First-principles data

Ga3Ni2Mn [P4/mmm], (1 1 0) surface plane, film thickness 5.8 Å
functional: HSE06
remark: doubtful
spin polarization near EF: -18.24 %

NiAs-type AlAs [P6_3/mmc], Mn_Al center, 1 of 18 replaced
functional: HSE06
spin polarization near EF: 21.40 %
net spin magnetic moment per cell: 3.613 Bohr magnetons
maximum local spin moment: 4.121 Bohr magnetons